{"formula": "LaRhGe", "sg": "C2/m", "case": "(110) surface, 8.2 Å film", "xc": "r2SCAN meta-GGA", "surface energy per unit area [J/m^2]": 1.38}
{"formula": "ScIrO4", "sg": "P21/c", "case": "(010) surface, 7.6 Å film", "xc": "MS-PBEl", "near-Fermi-level density of states (DOS, window half-width ≈ 0.2 eV) [states/eV per atom]": 0.454}